Calculated properties

UCo5Si3 [P4/mmm]; AM05; magnetic moment per atom: 0.14 μB per atom